HSE06 (partly with r2SCAN force constants) + T-matrix and Boltzmann transport gives a Sb atom occupying a Si lattice site in β-Si<sub>3</sub>N<sub>4</sub> [P6<sub>3</sub>/m] (charge state -1, off-site Sb (interstitial–vacancy-like), free-carrier scattering neglected, defect concentration 1×10²⁰ cm⁻³) (remark: the same calculation in r2SCAN missed its lab check on dopants that give free carriers; the defect's scattering is probably a little low; this method makes the pure crystal's conductivity far too high) a mean phonon-defect scattering rate (2 THz) of 3.7 ns⁻¹, a mean phonon-defect scattering rate (3 THz) of 100 ns⁻¹, a mean phonon-defect scattering rate (4 THz) of 190 ns⁻¹, a mean phonon-defect scattering rate (6 THz) of 140 ns⁻¹, a mean phonon-defect scattering rate (8 THz) of 190 ns⁻¹ and a mean phonon-defect scattering rate (12 THz) of 160 ns⁻¹.
DFT (r2SCAN) predicts that an H atom (neighbours Zn at 1.59 Å (which has 3 O), Zn at 1.72 Å (3 O); nearest O at 2.45 and 2.66 Å) at interstitial H (charge 0; as H on metal; nearest metals Zn at 1.6 Å, Zn at 1.7 Å, Zn at 2.6 Å, Zn at 2.7 Å and Ga at 3.3 Å) in gallium zinc oxide (amorphous, 1 Ga per 5 Zn) (remark: a learned potential made the glass; the structure isn't a minimum in HSE06; this form is never the stable one in HSE06) has a net s spin on the atom (in its PAW sphere) of 0.083 electrons.
collision-limit rate theory on CCSD(T)//ωB97X-D3(BJ) predicts that the gas-phase conversion of InF<sub>3</sub> to In(CH<sub>3</sub>O)F<sub>2</sub> via protonolysis by CH<sub>3</sub>OH with release of HF (remark: the same calculation in ωB97M-V missed its lab check on rates; no saddle was found, and the real rate may be far lower) has a log10 of an upper bound on the rate constant in cm³ molecule⁻¹ s⁻¹ (100 °C, high-pressure limit) of -11.7, a log10 of an upper bound on the rate constant in cm³ molecule⁻¹ s⁻¹ (200 °C, high-pressure limit) of -11.2, a log10 of an upper bound on the rate constant in cm³ molecule⁻¹ s⁻¹ (300 °C, high-pressure limit) of -10.9 and a log10 of an upper bound on the rate constant in cm³ molecule⁻¹ s⁻¹ (400 °C, high-pressure limit) of -10.6.
PBE0-D3(BJ)//ωB97X-D3(BJ) gives dissociative electron attachment to gas-phase HfCl<sub>3</sub>(O<sub>2</sub>CH) producing HfCl<sub>3</sub>⁻ and O<sub>2</sub>CH (remark: not checked against measurements) a thermochemical threshold energy at 0 K of 4.21 eV.
r2SCAN-D4//ωB97X-D3(BJ) gives the process SbHBr<sub>2</sub>(g) + e⁻ → SbBr<sub>2</sub>(g) + H⁺(g) + 2e⁻ (remark: not checked against measurements) a thermochemical threshold energy at 0 K of 16.09 eV.
HSE06-D3(BJ)//r2SCAN+rVV10 predicts that the reaction O-H* + RuO4 → O-RuO3(OH)* at a full inhibitor layer of CF3COOH (bound by CF3COOH + OH* → C2O2F3* + H2O; 3.4 per nm²), less one molecule per cell, on a-SiO<sub>2</sub> (4.1 OH/nm²) (1.45 nm² supercell) (remark: not checked against measurements; one patch of a glass that a learned potential made; the slab has a lower form) has a transition-state energy (relative to the separated reactants) of 0.94 eV, an activation barrier (from the adsorbed state) of 1.44 eV, a shift of the transition-state energy by the inhibitor (inhibited less uninhibited surface, each at its best site) of 0.13 eV and a reaction energy (from the separated reactants to the adsorbed products) of 0.76 eV.
r2SCAN ΔSCF on r2SCAN+rVV10 geometries predicts that a C atom (bonded to 3 H and C) of intact adsorbed MeCHO on clean Ru(0001) surface (coverage 0.99 × 10¹⁴ cm⁻²) (remark: at best metastable, as a reacted form is lower) has a core-level C 1s binding energy (from the Fermi level, calibrated to one measured line) of 284.53 eV.
ωB97M(2)//PBE0-D3(BJ) gives the gas-phase reaction Ti(N(CH3)2)3Cp → Ti(CH3NCH2)(N(CH3)2)Cp + HN(CH3)2 (remark: not checked against measurements) a reaction enthalpy at 298 K of 158.3 kJ/mol.
RPBE + Boltzmann transport predicts that CrB-type TaB (remark: the same calculation in r2SCAN missed its lab check) has a phonon-limited resistivity at 373 K (along a) of 16.8 μΩ cm, a phonon-limited resistivity at 373 K (along b) of 11.7 μΩ cm, a phonon-limited resistivity at 373 K (along c) of 11.2 μΩ cm and a phonon-limited resistivity at 373 K (averaged over directions) of 12.8 μΩ cm.
B3LYP-D4/C-PCM with 12 explicit outer waters predicts that [WO<sub>3</sub>(H<sub>3</sub>SiO<sub>4</sub>)]⁻(aq) (tetrahedral, singlet, ligand bound by 1 O, protonated at O ×3; ligand, in any protonation state: silicate) has a mean bond length from W to the ligand's O of 1.877 Å, a mean bond length from W to oxo of 1.767 Å, a number of hydrogen bonds donated to the outer waters of 3 and a number of hydrogen bonds accepted from the outer waters of 7.
r2SCAN+rVV10 gives the reaction RuO4 → RuO4* (between the inhibitors) at a full inhibitor layer of benzenethiol (bound by PhSH → C6H5S* + ½ H2; 5.4 per nm²), less one molecule per cell, on bare Cu(111) (1.48 nm² cell) (remark: not checked against measurements; the adsorbed precursor is ionized, so this holds only at about one per cell; the inhibitors move aside, over an unknown barrier; the top may be a constrained point on the way into the layer) an activation barrier (from the adsorbed state) of 0.63 eV.
r2SCAN+rVV10 gives the reaction O-H* + Ru(tmm)(CO)3 → O-Ru(CO)3(tmm·H)* (Ru(tmm)(CO)3 = tricarbonyl(trimethylenemethane)ruthenium) at a full inhibitor layer of (dimethylamino)trimethylsilane (bound by SiMe3(NMe2) + H* → SiC3H9* + C2H7N; 2.5 per nm²), less one molecule per cell, on amorphous Si<sub>2</sub>N<sub>2</sub>O surface terminated with 1.7 NH<sub>2</sub>, 3.4 OH and 3.4 NH groups per nm² (1.18 nm² supercell) (remark: one patch of a glass that a learned potential made; the slab has a lower form) a Bader charge of the reacting O atom at the transition state of -1.39 e, a Bader charge of the reacting H atom at the transition state of 0.32 e, a Bader charge of the reacting Ru atom at the transition state of 0.96 e and a Bader charge of the reacting C atom at the transition state of -0.23 e.